formula & symmetry & system & method & remark & result \\
\hline
Ge & Fd$\bar{3}$m, No. 227 & Ar interstitial at the (111) ISF, net charge 0, measured from its minimum-energy position in the bulk & HSE06 on r2SCAN geometries (VASP) & not checked against measurements & site energy at 1.6 Å from the fault center with 6 Ge neighbors -1.403 eV \\
CSi & P6$_{3}$mc, No. 186 & substitutional Bi on the Si site at the (6,2) double Shockley stacking fault on the (0001) plane, 4H host, Zhdanov sequence running toward the Si-terminated surface, +1 charge state, energy zero at its bulk hexagonal site on the polar SF's lower-energy side & r2SCAN (VASP) & not checked against measurements; uncertain by about 0.01 eV from the potential step across the fault & relative energy of the site in a cubic-stacked layer 0.9 Å from the fault centre towards the anion-terminated face 0.137 eV; site energy at 1.6 Å from the fault center toward the cation face (cubic stacking) 0.202 eV; relative energy of the site in a cubic-stacked layer 3.5 Å from the fault centre towards the anion-terminated face 0.070 eV; site energy at 4.1 Å from the fault center toward the cation face (cubic stacking) 0.278 eV; site energy at 14.2 Å from the fault center toward the cation face (cubic stacking) 0.344 eV \\
AsGa & F$\bar{4}$3m, No. 216 & antimony on a gallium site at an antiphase domain boundary lying on (110), after in-plane rigid-body translation from the ideal structure, charge state 0, relative to the same site in the bulk & PBEsol on rescaled r2SCAN geometries (VASP) & not checked against measurements; the reference site may not be converged & segregation energy at a site with 1 gallium and 3 arsenic neighbours, 0.9 Å from the fault centre -0.480 eV; site energy at 3.0 Å from the fault center with 4 As neighbors -0.275 eV \\